Computed values

According to DFT-LDA, orthorhombic KCNS (010) (16.4 Å slab) has a valence band maximum below the vacuum level of 6.2 eV.
According to PET-OMAD-S (machine-learned potential), the (10-10) surface of CuIn (space group P6/mmm) (15.3 Å film) has a surface energy per unit area of 1.1 J m-2.